Simulation summary

With CCSD(T)-corrected RPA+rSE//r²SCAN+rVV10, we obtain for SiMe3(OMe) adsorbed on bare Si(100), with buckled dimers (p(2×2)) (molecular adsorption, coverage 0.85 nm⁻²) (remark: not checked against measurements; at best metastable, as a reacted form is lower in r2SCAN+rVV10) an E_slab+ads − E_slab − E_ads,free of -1.37 eV.
With r²SCAN+rVV10//rev-vdW-DF2, we obtain for AlH(CH₃)₂ adsorbed on IrAl(110) exposing both Al and Ir atoms (remark: the same calculation in rev-vdW-DF2 missed its lab check; a bond is so stretched that an adsorbate may be little more than its pieces) a chemisorption or physisorption energy (negative if bound) of -3.22 eV and a formation energy referenced to solid Al and gas-phase CH₄ and H₂ of -1.27 eV.
With HSE06-D3//r²SCAN+rVV10, we obtain for InMe3 adsorbed on bare rutile TiO2(110) (molecular adsorption, coverage 0.87 nm⁻²) (remark: not checked against measurements; depends on the slab's thickness; at best metastable, as a reacted form is lower in r2SCAN+rVV10) an E_slab+ads − E_slab − E_ads,free of -1.16 eV.
Calculations on MeOH adsorbed on bare α-quartz SiO2(0001), closed by siloxane bridges (coverage 0.70 per nm², intact) with rev-vdW-DF2//r²SCAN+rVV10 (remark: not checked against measurements) yield an E_slab+ads − E_slab − E_ads,free of -0.24 eV.
Calculations on SiMe3(NMe2) adsorbed on bare hexagonal La2O3(0001) (molecular adsorption, coverage 0.83 nm⁻²) with rev-vdW-DF2//r²SCAN+rVV10 (remark: not checked against measurements) yield an E_slab+ads − E_slab − E_ads,free of -0.78 eV.
Calculations on H₂O on GaAs(100) (2×2) with As dimers each bearing a single H (molecular adsorption, coverage 0.78 nm⁻²) with RPBE-D3//r²SCAN+rVV10 (remark: not checked against measurements) yield an E_slab+ads − E_slab − E_ads,free of -0.27 eV.
Calculations on Ru(EtCp)2 adsorbed on hydroxylated monoclinic ZrO2(-111), with 4.5 bridging OH per nm² (molecular adsorption, coverage 0.75 nm⁻²) with ωB97M-V//r²SCAN+rVV10 (remark: not checked against measurements) yield an E_slab+ads − E_slab − E_ads,free of -1.16 eV.
With r²SCAN+rVV10//rev-vdW-DF2, we obtain for CH₃CCH(ads) on Ir(111) (remark: the same calculation in rev-vdW-DF2 missed its lab check) a chemisorption or physisorption energy (negative if bound) of -3.38 eV and a formation energy referenced to gas-phase CH₄ and H₂ of 1.92 eV.
Calculations on GaMe3 adsorbed on hydroxylated monoclinic HfO2(-111), with 2.3 terminal OH and 2.3 bridging OH per nm² (coverage 0.76 per nm², intact) with RPBE-D3//r²SCAN+rVV10 (remark: not checked against measurements) yield an E_slab+ads − E_slab − E_ads,free of -0.95 eV.
Calculations on atomic Cl adsorbed on Si-terminated tetragonal MoSi2(112) precovered with 3.2 Cl per nm² (1.24 nm² cell) with RPBE//rev-vdW-DF2 (remark: the same calculation in rev-vdW-DF2 missed its lab check on clean surfaces) yield a chemisorption or physisorption energy (negative if bound) of -3.15 eV and an adsorption energy penalty vs. the clean surface (positive = weaker binding) of 0.30 eV.
Calculations on H2O adsorbed on Ru(10-15) precovered with 1.8 acac per nm² (1.69 nm² cell, acac: acetylacetonate) with optB88-vdW//rev-vdW-DF2 (remark: the same calculation in rev-vdW-DF2 missed its lab check on clean surfaces) yield a chemisorption or physisorption energy (negative if bound) of -1.21 eV.
With rev-vdW-DF2//r²SCAN+rVV10, we obtain for thiophene adsorbed on β-Si3N4(0001) with 6.0 F and 6.0 NH per nm² (coverage 0.67 per nm², intact) (remark: not checked against measurements) an E_slab+ads − E_slab − E_ads,free of -0.41 eV.
With HSE06-D3//r²SCAN+rVV10, we obtain for clean amorphous InGaZnO₄ with adsorbed SiH₄ (molecular adsorption, coverage 0.86 nm⁻²) (remark: not checked against measurements; one small patch, and a learned potential made the glass; at best metastable, as a reacted form is lower in r2SCAN+rVV10) an E_slab+ads − E_slab − E_ads,free of -0.64 eV.
With RPA@PBEsol//r²SCAN+rVV10, we obtain for HCl/hydroxylated bixbyite In₂O₃(111), bridging OH density 3.4 nm⁻² (molecular adsorption, coverage 0.56 nm⁻²) (remark: not checked against measurements; at best metastable, as a reacted form is lower in r2SCAN+rVV10) an E_slab+ads − E_slab − E_ads,free of -0.17 eV.
With vdW-DF2, we obtain for SiF4 adsorbed on bare Mo(110) (coverage 0.89 per nm², intact) (remark: the same calculation in r2SCAN+rVV10 missed its lab check; at best metastable, as a reacted form is lower in r2SCAN+rVV10) an E_slab+ads − E_slab − E_ads,free of 0.04 eV.
With rev-vdW-DF2, we obtain for Zr(NEt2)4 adsorbed on bare Cu(111) (molecular adsorption, coverage 0.67 nm⁻²) (remark: the same calculation in r2SCAN+rVV10 missed its lab check) an E_slab+ads − E_slab − E_ads,free of -1.32 eV.
With rev-vdW-DF2, we obtain for atomic H adsorbed on bare ZrN(100) (coverage 0.73 per nm²) (remark: the same calculation in r2SCAN+rVV10 missed its lab check) an E_slab+ads − E_slab − E_ads,free of -2.56 eV and an adsorption energy relative to ½ H₂ of -0.13 eV.
Calculations on CoCp(CO)2 adsorbed on Ge(100)-(2×1), with one Cl on each dimer atom (molecular adsorption, coverage 0.78 nm⁻²) with RPBE-D3//r²SCAN+rVV10 (remark: not checked against measurements) yield an E_slab+ads − E_slab − E_ads,free of -0.42 eV.
Calculations on SiH₂Cl₂ on suspended monolayer hexagonal BN (molecular adsorption, coverage 0.74 nm⁻²) with HSE06-D3//r²SCAN+rVV10 (remark: not checked against measurements) yield an E_slab+ads − E_slab − E_ads,free of -0.38 eV.
With RPBE-D3//r²SCAN+rVV10, we obtain for CF₂ adsorbed on a freestanding MoS₂ monolayer with one S vacancy per 16 top-layer S sites (molecular adsorption, coverage 0.72 nm⁻²) (remark: not checked against measurements) an E_slab+ads − E_slab − E_ads,free of -1.07 eV.
Calculations on CH3N(CH3)CH2CHCH2 adsorbed on Ni/Si-terminated NiSi(111) with optB88-vdW//rev-vdW-DF2 (remark: the same calculation in rev-vdW-DF2 missed its lab check) yield a chemisorption or physisorption energy (negative if bound) of -2.40 eV and a formation energy taking CH₄(g), NH₃(g) and H₂(g) as reference states of 2.90 eV.
With RPBE-D3//r²SCAN+rVV10, we obtain for SnCl₂/hydroxylated α-Al₂O₃(0001), bridging OH density 15.3 nm⁻² (molecular adsorption, coverage 0.73 nm⁻²) (remark: not checked against measurements) an E_slab+ads − E_slab − E_ads,free of -1.67 eV.
With r²SCAN+rVV10//rev-vdW-DF2, we obtain for MoI3 adsorbed on Mo/N-terminated β-Mo2N(001) (remark: the same calculation in rev-vdW-DF2 missed its lab check; some starts fell apart, so it may be short-lived) a chemisorption or physisorption energy (negative if bound) of -5.77 eV and a formation energy referenced to solid Mo and gas-phase HI and H₂ of -5.35 eV.
Calculations on the NO–ScSi(010) adsorption system (scandium/silicon surface termination, Miller indices in the c < a < b setting) with optB88-vdW//rev-vdW-DF2 (remark: the same calculation in rev-vdW-DF2 missed its lab check) yield a chemisorption or physisorption energy (negative if bound) of -3.59 eV and a formation energy taking NH₃(g), H₂O(g) and H₂(g) as reference states of 0.51 eV.